According to DD-RSH-CAM, Ir on Si's site in 4H-SiC (space group P63mc) (on the 2b site with 4 C neighbours at a mean 1.89 Å) has a distance from the Ir atom to its nearest neighbour, C (charge -2) of 2.06 Å and a displacement of the Ir atom from the lattice site (charge -2) of 0.01 Å.